DFT results

According to PBEsol, GeSiN2O [Cm] (+2% biaxial strain in the (001) plane) has a theoretical energy band gap of 3.32 eV.
According to MACE-MPA-0 (machine-learned potential), ordered EuS0.5Te0.5 [P4/mmm] (+2% uniaxial strain along [001]) has an energy relative to the unstrained structure of 3.470 meV/atom and a uniaxial stress (+ tensile, − compressive) of 1.753 GPa.
According to PBEsol, Nb2Zr3O10 [R-3m] (at 2 GPa) has a theoretical energy band gap of 0.00 eV.
According to r2SCAN, a sheet of ZrSnSe4 (+1.5% biaxial strain in its plane) (remark: doubtful: the gap is so narrow that the bands may be crossed or inverted) has a theoretical energy band gap of 0.08 eV.